near-interface In_As in the HfO2/In-terminated InAs(001) system, 1.1 Å into the InAs from interface 2, the lower cation-terminated (001) face of InAs against HfO2, at a site bonded to 4 In by HSE06 (remark: one site in one model; this method missed its lab check) -> one third of the trace of the 115In hyperfine tensor A, atom with the most spin, charge state +3 5471.1 MHz